Simulation summary

| formula | space group | case | theory | remark | result |
|---|---|---|---|---|---|
| Ga2Al5P5As2 | Cm, monoclinic | neutral Al vacancy (V_{Al}) (site 5 of 5), 28-atom cell | r²SCAN | doubtful: the moment doesn't fit the electron count, so bands are partly filled on this k-mesh | calculated largest energy gap near the Fermi level 1.282 eV; calculated energy gap between occupied and unoccupied states 0.000 eV |
| Ba2LaRuS2O4 | I4/mmm, tetragonal | - | r²SCAN | not the ground state | magnetization M 0.30 μB per atom |
| Nb3AlC | Cmcm, orthorhombic | - | r²SCAN | - | D(E) averaged from about 0.4 eV below to about 0.4 eV above EF 0.431 states/eV per atom |
| Rh5Pt2 | I4/mmm, tetragonal | - | SOGGA | - | D(E) averaged from about 0.2 eV below to about 0.2 eV above EF 1.485 states/eV per atom |